DFT results

α-cristobalite SiO$_{2}$(101) with 4.9 Q³ silanols/nm², C atom (in C9H24HfN3; bonded to 3 H and N; one of 3 alike) of the adsorbed product of the step O-H* + Hf(NEtMe)4 → O-Hf(NEtMe)3* + HNEtMe, coverage 0.61 per nm² by HSE06 ΔSCF on r²SCAN+rVV10 geometries (remark: its lab check passed, but had no case like this; the product may have lower forms) → C 1s binding energy (referenced to the vacuum level of the adsorbate-free surface, calibrated to one measured line) 290.58 eV
cyclo[CCHCHCHCHCH]/tetragonal MoSi$_{2}$(112) (Si-terminated) by rev-vdW-DF2 → smallest bond length between C of the adsorbate and Si of the surface 1.89 Å, largest C-C bond length inside the adsorbate 1.41 Å
reaction RhF6(g) + 3 chd(g) → Rh(s) + 3 C6H6(g) + 6 HF(g), chd: 1,3-cyclohexadiene by rev-vdW-DF2 (remark: this method missed its lab check, putting depositions too far uphill) → ΔE$_{el}$ for the reaction -7.86 eV, free energy of reaction, ΔG$_{r}$, at 200 °C and a partial pressure of 1 bar for each gas -11.27 eV, free energy of reaction, ΔG$_{r}$, at 300 °C and a partial pressure of 1 bar for each gas -11.93 eV, free energy of reaction, ΔG$_{r}$, at 400 °C and a partial pressure of 1 bar for each gas -12.60 eV
sublimation 1/2 Ga2(C5H9O2)2(Et)4(s) → GaC9H19O2(g) (C5H9O2 has SMILES [O-]CC1CCCO1), molecular crystal, space group P21/c, 4 formula units per primitive cell, hypothetical packing copied from the Al analogue by PBE0-D4//rev-vdW-DF2 (remark: the same calculation in rev-vdW-DF2 missed its lab check on differences between like compounds) → static energy of sublimation ΔE$_{sub}$, phonons and molecular vibrations excluded 127.7 kJ mol⁻¹, ΔH$_{sub}$(298 K) estimated as ΔE$_{static}$ − 2RT 122.7 kJ mol⁻¹
Ge (germanium) (P6$_{3}$/mmc), P-on-Ge substitutional defect at the (0001)-plane I3 (T2) SF, charge +1 by HSE06 on r²SCAN geometries (VASP) (remark: not checked against measurements) → segregation energy at the site closest to the fault plane (negative = bound) 0.002 eV, E$_{seg}$ at the most stable site near the fault, negative for binding 0.001 eV
non-crystalline HfO$_{2}$ with 6.7 surface OH groups per square nanometer, reaction MoOF4 → MoOF3* + F*, 1.19 nm² cell, gas at 10 Pa by transition-state theory on r²SCAN+rVV10 (remark: this method missed its lab check on sticking probabilities; a higher saddle may lie on the way; includes a rearrangement of the surface; one patch of a glass that a learned potential made; other bonds change too; the adsorbed molecule has a nearly broken bond; the product can fall back, so it assumes a further step that takes 1 s) → log10 of the net rate per site in s⁻¹ at 150 °C, ignoring competing reactions -1.0, log10 of the net rate per site in s⁻¹ at 250 °C, ignoring competing reactions -0.9, log10 of the net rate per site in s⁻¹ at 350 °C, ignoring competing reactions -0.9, log10 of the net rate per site in s⁻¹ at 450 °C, ignoring competing reactions -0.8
hydroxylated β-Ga$_{2}$O$_{3}$(010) (5.8 terminal OH/nm², 5.8 bridging OH/nm²), C atom (in C6H6N; bonded to H and 2 C; one of 5 alike) of the adsorbed product of the step OH* + aniline → NHPh* + H2O, coverage 0.73 per nm² by PBEsol ΔSCF on r²SCAN+rVV10 geometries (remark: not checked against measurements; the product may have lower forms) → core-level C 1s binding-energy shift (relative to C bonded to H and 2 C in gaseous aniline, 1.39 and 1.40 Å from its heavy neighbours) -1.21 eV
gaseous ZrF4(NCMe)⁻, doublet, anion of: (acetonitrile)tetrafluorozirconium by ωB97X-D3(BJ) → highest F Hirshfeld spin population 0.01, Hirshfeld spin population on the acetonitrile ligand 0.88
rock-salt AlN co-doped with 12.5 at.% Mg and 12.5 at.% Zr (cation basis), stress-free, one quasi-random Al36Mg6Zr6N48 cell by DFT (r2SCAN) (remark: the same calculation in HSE06 missed its lab check) → computed E$_{gap}$ (counting any defect levels) 2.10 eV
Mo (molybdenum) (Im$\bar{3}$m), one chlorine atom captured by a single vacancy, vacancies in equilibrium, under 1 bar each of HCl and H2, if no compound forms by DFT (r2SCAN) (remark: not checked against measurements) → log10 of the equilibrium concentration of dissolved Cl in atoms per host atom at 100 °C -60.1, log10 of the equilibrium concentration of dissolved Cl in atoms per host atom at 400 °C -35.1, log10 of the equilibrium concentration of dissolved Cl in atoms per host atom at 800 °C -23.4
solid In(C9H19N)(C3HF6O)3 (C9H19N has SMILES CC1(C)CCCC(C)(C)N1, C3HF6O has SMILES [O-]C(C(F)(F)F)C(F)(F)F), molecular crystal, space group P21/c, 4 formula units per primitive cell by rev-vdW-DF2 (remark: this method missed its lab check on differences between like compounds; probably too high, as the crystal has no thermal expansion or disorder; a very soft mode may overstate the entropy and pressure) → Δ$_{sub}$S at 298 K and 1 bar 282 J/(mol K)
CHC adsorbed on Si-terminated IrSi(011) (axes b < a < c) by rev-vdW-DF2 (remark: this method missed its lab check) → formation energy with CH$_{4}$(g) and H$_{2}$(g) as reference states 3.19 eV
borophosphosilicate glass with three B and two P to 14 Si (modelled as Si28B6P4O75), reaction P-O + NH3 → P-NH2 + H-O of one molecule with one P-O bond, at one 1.56 Å bond picked for a low transition state, with the attacked P bonded to 4 O, and the leaving O to 1 B and 1 P at an angle of 110° to the bond by r²SCAN+rVV10 (remark: barely checked against measurements; the glass is a bond-switching model; other bonds change too; probably about 0.2 eV too low, to judge by coupled cluster on molecules; the highest of 2 saddles) → E$_{a}$ (from the molecule's lowest state next to the bond) 1.24 eV
InGaZnO4 (P2/m), Mn on Ga's site, with its cations ordered, in its lowest form at each charge by DD-r²SCAN (remark: not checked against measurements) → charge-state transition level (0/−) referenced to the VBM 3.35 eV, dε(0/-1)/dP, referenced to the VBM 28 meV/GPa, d[E$_{C}$ − ε(0/-1)]/dP -5 meV/GPa
aqueous cleavage of the Si-O bond of SiF2-O in the ring SiF2O(SiH2O) (a cluster model of strained SiO2) by F⁻, 3 further explicit waters, etchant at 1 mol/L, associative path by ωB97M-V/SMD//B3LYP-D4 (remark: this method missed its lab check) → electronic energy of the entrance-channel complex relative to the separated-reactant asymptote -22.2 kJ mol⁻¹, electronic energy change on forming the intermediate adduct from the isolated reactants -140.4 kJ mol⁻¹, electronic energy of TS2 (Si-O bond cleavage) relative to the separated reactants -121.0 kJ mol⁻¹, electronic energy of the product complex relative to the isolated reactants -211.2 kJ mol⁻¹
R-type WS$_{2}$ homobilayer with AbA BcB stacking, at -2% biaxial strain, sites lettered from the bottom, anions in capitals by r²SCAN+rVV10 (remark: not checked against measurements) → VBM at Γ relative to the vacuum level above -5.720 eV, layer-resolved VBM weight (layer 1, numbered bottom to top) 47 %, layer-resolved VBM weight (layer 2, numbered bottom to top) 53 %, E$_{C}$ − E$_{vac}$,top at 0.53 of the Γ→K path -3.986 eV, layer 1 character of the conduction-band minimum (bottom layer = 1) 58 %, layer 2 character of the conduction-band minimum (bottom layer = 1) 42 %
interstitial H in amorphous Ga-Zn oxide (Ga:Zn = 1:1), mean over samples by HSE06 + transition-state theory with r²SCAN prefactors (remark: a learned potential made the glass; the activation energy is too high, to judge by measurements) → E$_{a}$ of defect diffusion in charge state +1, 100–400 °C 1.18 eV
(111)-oriented bixbyite-phase In$_{2}$O$_{3}$ with HF adsorbed on its previously bare surface at an areal density of 3.4 nm⁻², 1.78 nm² cell by r²SCAN+rVV10 (remark: a rebuilt layer, which a real surface needn't reach; from a provisional projection) → back-bond strength as mean ICOHP before modification, In–O bonds that stay intact at surface In bonding to 1 added F -3.75 eV, back-bond strength as mean ICOHP after modification, intact In–O bonds of surface In bonded to 1 added F -3.50 eV
oxygen-deficient antipolar Pbca Hf$_{0.5}$Zr$_{0.5}$O$_{2}$ with cation fractions of 6.25% Gd and 6.25% Ga compensated by vacancies at 3.12% of the oxygen positions, stress-free, one quasi-random Hf14Zr14Gd2Ga2O62 cell by HSE06 on r²SCAN+rVV10 geometries (remark: not checked against measurements; 4f levels left out) → computed E$_{gap}$ (counting any defect levels) 5.29 eV
substitutional K on the Pb site at the (101)-oriented head-to-tail 90° domain wall of tetragonal PbTiO$_{3}$, charge -1, defect at (0, 0, 0) of the non-polar parent's cell, one defect per 89 Å² of wall by r²SCAN+rVV10 (remark: not checked against measurements; the periodic cell distorts the wall's potential step; uncorrected for its images' field, which can attract the wall; a lower bound) → overall energy barrier for the domain wall to pass the defect, easier direction 0.127 eV, overall migration barrier of the domain wall past the defect in the harder direction 0.180 eV
polar orthorhombic (Pca21) ZrO2 with Ge on 6.25% of the cation sites, clamped to the polar phase's (001) plane at -3% biaxial strain, in its own lowest orientation, one quasi-random Zr30Ge2O64 cell by r²SCAN+rVV10 → mean atomic charge of Ge from Bader analysis 2.52 e, mean atomic charge of Zr from Bader analysis 2.69 e, mean atomic charge of O from Bader analysis -1.34 e
Ru (elemental ruthenium) (P6$_{3}$/mmc), phosphorus on a ruthenium site at a coherent twin boundary (CTB) on (10$\bar{1}$1) by PBEsol on r²SCAN geometries (remark: not checked against measurements) → ΔE$_{seg}$ (smaller-volume site in the fault plane, negative = segregation favored) -1.119 eV
gas-phase oxidative addition of SiH$_{2}$Cl$_{2}$ to Co(CO)$_{3}$ to form Co(SiH$_{2}$Cl)Cl(CO)$_{3}$ by PW6B95-D3(BJ)//ωB97X-D3(BJ) (remark: the same calculation in ωB97M-V missed its lab check on activation energies) → enthalpy of activation at 298 K (doublet pathway, from separated reactants) 3.7 kJ mol⁻¹
Sc$_{2}$O$_{3}$ in the amorphous state, reaction Sc-O + H2O → Sc-OH + H-O of one molecule with one Sc-O bond, at one 2.14 Å bond picked as typical, with the attacked Sc bonded to 6 O, and the leaving O to 4 Sc at angles of 97°, 98° and 118° to the bond, in the product by r²SCAN+rVV10 (remark: a learned potential made the glass; other bonds change too; the attacked bond doesn't fully break) → separation between the Sc under attack and the departing O 2.39 Å, distance of the molecule's oxygen atom from the attacked scandium atom 2.20 Å, separation between the incoming molecule's O and the transferred H 1.43 Å, distance between the leaving O and the transferred H 1.03 Å